a-Hf0.5Zr0.5O2/a-SiO2 stack, O vacancy (charge -2; 5.6 Å into the amorphous Hf0.5Zr0.5O2 from the interface; nearest its centre are Zr at 1.9 Å, Zr at 2.1 Å and O at 2.2 Å) in a stack; PBEsol on HSE06 geometries (remark: atoms' shifts narrowly missed their lab check; one small model of the interface; includes a wider rearrangement of the stack); defect-induced O 1s XPS binding energy shift in the initial-state approximation for the one atom of the higher-valued of 2 types located 2.7 Å from the center of the defect -0.27 eV; initial-state O 1s core-electron binding energy shift (ΔCEBE) induced by the defect on one atom lying 2.9 Å from its centre, the lower in value of 2 classes at that radius -0.34 eV; defect-induced O 1s XPS binding energy shift in the initial-state approximation for the one atom of the higher-valued of 2 types located 2.9 Å from the center of the defect 0.06 eV; defect-induced initial-state ΔE_B(O 1s) for one atom at a distance of 3.1 Å from the defect center -0.31 eV; defect-induced initial-state ΔE_B(O 1s) for one atom at a distance of 3.2 Å from the defect center -0.24 eV; initial-state O 1s core-electron binding energy shift (ΔCEBE) induced by the defect on one atom lying 3.6 Å from its centre, the lower in value of 2 classes at that radius -0.33 eV
a-Al2O3/a-InGaZnO4 stack, C on O's site with added H (charge +7; 2.8 Å into the amorphous InGaZnO4 from the interface; nearest its centre are O at 1.7 Å, O at 1.7 Å and H at 1.8 Å) in a stack; PBEsol on HSE06 geometries (remark: atoms' shifts narrowly missed their lab check; one small model of the interface; includes a wider rearrangement of the stack; an unsure alignment; atoms move off their sites); defect-induced initial-state ΔE_B(O 1s) for one atom at a distance of 2.6 Å from the defect center 1.94 eV; defect-induced initial-state ΔE_B(In 3d) for one atom at a distance of 2.7 Å from the defect center 1.71 eV; defect-induced initial-state ΔE_B(O 1s) for one atom at a distance of 2.8 Å from the defect center 2.10 eV; defect-induced initial-state ΔE_B(Zn 2p) for one atom at a distance of 2.9 Å from the defect center 2.08 eV; defect-induced initial-state ΔE_B(O 1s) for one atom at a distance of 3.0 Å from the defect center 1.46 eV; initial-state O 1s core-electron binding energy shift (ΔCEBE) induced by the defect on one atom lying 3.4 Å from its centre, the lower in value of 2 classes at that radius 1.47 eV
SiO2 on Si(001) under 1.5% biaxial compression, interstitial O (charge -1; spin moment 1 μB; 4.1 Å into the amorphous SiO2 from the interface; nearest its centre are O at 0.0 Å, Si at 1.6 Å and Si at 1.6 Å) in a stack; PBEsol on HSE06 geometries (remark: atoms' shifts narrowly missed their lab check; one small model of the interface; includes a wider rearrangement of the stack; atoms move off their sites; a lower structure may be missing); defect-induced initial-state ΔE_B(O 1s) for one atom at a distance of 3.6 Å from the defect center -0.07 eV; defect-induced initial-state ΔE_B(O 1s) for one atom at a distance of 3.7 Å from the defect center -0.22 eV; defect-induced initial-state ΔE_B(Si 2p) for one atom at a distance of 3.7 Å from the defect center -0.13 eV
amorphous HfO2 on monolayer MoS2, O dangling bond (backed by two Hf) (charge -1; 1.2 Å into the amorphous HfO2 from the interface; nearest its centre are O at 0.0 Å, Hf at 2.0 Å and Hf at 2.0 Å) in a stack; PBEsol on HSE06+D3(BJ) geometries (remark: atoms' shifts narrowly missed their lab check; one small model of the interface); defect-induced initial-state ΔE_B(O 1s) for one atom at a distance of 0.0 Å from the defect center -1.63 eV; initial-state Hf 4f core-electron binding energy shift (ΔCEBE) induced by the defect on one atom lying 2.0 Å from its centre, the lower in value of 2 classes at that radius -0.62 eV; defect-induced Hf 4f XPS binding energy shift in the initial-state approximation for the one atom of the higher-valued of 2 types located 2.0 Å from the center of the defect -0.49 eV; defect-induced initial-state ΔE_B(O 1s) for one atom at a distance of 2.6 Å from the defect center -0.31 eV; initial-state O 1s core-electron binding energy shift (ΔCEBE) induced by the defect on one atom lying 2.7 Å from its centre, the lower in value of 2 classes at that radius -0.30 eV; defect-induced O 1s XPS binding energy shift in the initial-state approximation for the one atom of the higher-valued of 2 types located 2.7 Å from the center of the defect -0.16 eV
a-HfO2 between two Ti3AlC(001) contacts, La on Hf's site (2.7 Å into the amorphous HfO2 from the electrode's outer plane; nearest its centre are La at 0.0 Å, O at 2.3 Å and O at 2.3 Å) in a stack; PBEsol on r2SCAN geometries (remark: atoms' shifts narrowly missed their lab check; one small model of the interface; the stack's own moments are left out); defect-induced initial-state ΔE_B(O 1s) for one atom at a distance of 3.4 Å from the defect center -0.02 eV; defect-induced initial-state ΔE_B(Hf 4f) for one atom at a distance of 3.4 Å from the defect center -0.06 eV; defect-induced initial-state ΔE_B(Ti 2p) for one atom at a distance of 3.5 Å from the defect center -0.11 eV; defect-induced initial-state ΔE_B(Hf 4f) for one atom at a distance of 3.5 Å from the defect center -0.07 eV; defect-induced Hf 4f core-level binding energy shift (initial-state approximation, single atom at 3.6 Å from the defect centre, 3rd highest in value of 3 groups there) -0.21 eV; initial-state ΔBE(Hf 4f) due to the defect (single atom, 2nd highest ΔBE of 3 site types 3.6 Å from defect center) -0.11 eV
Al2O3 on 4H-SiC(0001), O vacancy (charge 0; 5.3 Å into the amorphous Al2O3 from the interface at the C face (000-1) of 4H-SiC; nearest its centre are Al at 1.3 Å, Al at 1.9 Å and O at 2.3 Å) in a stack; PBEsol on HSE06 geometries (remark: atoms' shifts narrowly missed their lab check; one small model of the interface); initial-state ΔBE(O 1s) due to the defect (single atom, 2nd highest ΔBE of 3 site types 2.7 Å from defect center) -0.16 eV; defect-induced ΔE_B(O 1s) (initial state, one atom 2.7 Å from the defect center, highest of 3 distinct values there) -0.09 eV; defect-induced initial-state ΔE_B(O 1s) for one atom at a distance of 2.9 Å from the defect center -0.39 eV; defect-induced initial-state ΔE_B(Al 2p) for one atom at a distance of 2.9 Å from the defect center 0.23 eV; defect-induced O 1s core-level binding energy shift (initial-state approximation, single atom at 3.1 Å from the defect centre, 3rd highest in value of 3 groups there) -0.64 eV; initial-state ΔBE(O 1s) due to the defect (single atom, 2nd highest ΔBE of 3 site types 3.1 Å from defect center) -0.14 eV
Mo(110)/amorphous Al2O3/Mo(110) with an excess of 6.2 O atoms nm⁻², La on Al's site (2.4 Å into the amorphous Al2O3 from the electrode's outer plane; nearest its centre are La at 0.0 Å, O at 2.2 Å and O at 2.3 Å) in a stack; PBEsol on r2SCAN geometries (remark: atoms' shifts narrowly missed their lab check; one small model of the interface; the stack has a lower, rebuilt form); defect-induced initial-state ΔE_B(O 1s) for one atom at a distance of 2.2 Å from the defect center -0.16 eV; mean defect-induced chemical shift of the oxygen 1s binding energy (initial state, 2 atoms at 2.3 Å from the defect centre) -0.33 eV; defect-induced initial-state ΔE_B(O 1s) for one atom at a distance of 2.4 Å from the defect center -0.04 eV; defect-induced initial-state ΔE_B(O 1s) for one atom at a distance of 2.6 Å from the defect center 0.00 eV; defect-induced initial-state ΔE_B(Mo 3d) for one atom at a distance of 3.0 Å from the defect center -0.17 eV; defect-induced initial-state ΔE_B(O 1s) for one atom at a distance of 3.1 Å from the defect center -0.05 eV
SiO2 on Si0.75Ge0.25(110) strained to Si, Si dangling bond (backed by three O) with B in place of the Si (charge 0; 4.1 Å into the amorphous SiO2 from the interface; nearest its centre are B at 0.0 Å, O at 1.4 Å and O at 1.4 Å) in a stack; PBEsol on HSE06 geometries (remark: atoms' shifts narrowly missed their lab check; one small model of the interface); defect-induced initial-state ΔE_B(O 1s) for one atom at a distance of 3.4 Å from the defect center 0.03 eV; mean defect-induced chemical shift of the oxygen 1s binding energy (initial state, 2 atoms at 3.5 Å from the defect centre) 0.01 eV; defect-induced initial-state ΔE_B(O 1s) for one atom at a distance of 3.6 Å from the defect center -0.02 eV; defect-induced initial-state ΔE_B(O 1s) for one atom at a distance of 3.7 Å from the defect center 0.02 eV; defect-induced initial-state ΔE_B(O 1s) for one atom at a distance of 3.8 Å from the defect center 0.02 eV; defect-induced initial-state ΔE_B(O 1s) for one atom at a distance of 3.9 Å from the defect center 0.04 eV
SiO2 on (11-20) 4H-SiC, O vacancy (charge -2; 2.0 Å into the amorphous SiO2 from the interface; nearest its centre are Si at 1.1 Å, Si at 1.5 Å and O at 2.1 Å) in a stack; PBEsol on HSE06 geometries (remark: atoms' shifts narrowly missed their lab check; one small model of the interface; its carriers may lie in a trap of the stack's own; the defect has rebonded away from its first site); defect-induced initial-state ΔE_B(O 1s) for one atom at a distance of 2.8 Å from the defect center -0.83 eV; defect-induced initial-state ΔE_B(C 1s) for one atom at a distance of 2.8 Å from the defect center -1.15 eV; defect-induced initial-state ΔE_B(Si 2p) for one atom at a distance of 3.1 Å from the defect center -1.49 eV; defect-induced initial-state ΔE_B(Si 2p) for one atom at a distance of 3.2 Å from the defect center -1.16 eV; defect-induced initial-state ΔE_B(O 1s) for one atom at a distance of 3.5 Å from the defect center -0.60 eV; defect-induced initial-state ΔE_B(Si 2p) for one atom at a distance of 3.7 Å from the defect center -0.71 eV
a-HfO2/a-InGa3Zn2O8 stack, O vacancy with added 2 H (charge +4; 1.0 Å into the amorphous HfO2 from the interface; nearest its centre are O at 1.5 Å, H at 1.6 Å and O at 1.8 Å) in a stack; PBEsol on HSE06 geometries (remark: atoms' shifts narrowly missed their lab check; one small model of the interface; includes a wider rearrangement of the stack; the passivant doesn't stay bonded at the defect); defect-induced initial-state ΔE_B(O 1s) for one atom at a distance of 4.3 Å from the defect center 0.30 eV
Si(001)/SiO2/HfO2 stack, O vacancy (charge +2; 0.1 Å into the amorphous SiO2 from the SiO2/HfO2 interface nearest the channel's upper face; nearest its centre are O at 1.7 Å, O at 2.3 Å and Hf at 2.3 Å) in a stack; PBEsol on HSE06 geometries (remark: atoms' shifts narrowly missed their lab check; one small model of the interface; includes a wider rearrangement of the stack); defect-induced initial-state ΔE_B(O 1s) for one atom at a distance of 3.7 Å from the defect center 0.75 eV; defect-induced initial-state ΔE_B(Si 2p) for one atom at a distance of 3.9 Å from the defect center 0.63 eV; initial-state O 1s core-electron binding energy shift (ΔCEBE) induced by the defect on one atom lying 4.0 Å from its centre, the lower in value of 2 classes at that radius 0.11 eV; defect-induced O 1s XPS binding energy shift in the initial-state approximation for the one atom of the higher-valued of 2 types located 4.0 Å from the center of the defect 0.77 eV
a-Al2O3/a-InGaZn4O7 stack, O vacancy with added F (charge +1; 0.3 Å into the amorphous Al2O3 from the interface; nearest its centre are F at 0.0 Å, Al at 1.8 Å and Zn at 2.1 Å) in a stack; PBEsol on HSE06 geometries (remark: atoms' shifts narrowly missed their lab check; one small model of the interface); initial-state O 1s core-electron binding energy shift (ΔCEBE) induced by the defect on one atom lying 3.4 Å from its centre, the lower in value of 2 classes at that radius 0.08 eV; defect-induced O 1s XPS binding energy shift in the initial-state approximation for the one atom of the higher-valued of 2 types located 3.4 Å from the center of the defect 0.18 eV; defect-induced initial-state ΔE_B(Al 2p) for one atom at a distance of 3.4 Å from the defect center 0.34 eV
a-HfO2/a-SiO2 stack, O vacancy with added 2 F (charge 0; 0.8 Å into the amorphous HfO2 from the interface; nearest its centre are F at 0.9 Å, F at 1.3 Å and Hf at 1.8 Å) in a stack; PBEsol on HSE06 geometries (remark: atoms' shifts narrowly missed their lab check; one small model of the interface; includes a wider rearrangement of the stack); defect-induced initial-state ΔE_B(O 1s) for one atom at a distance of 4.3 Å from the defect center 0.30 eV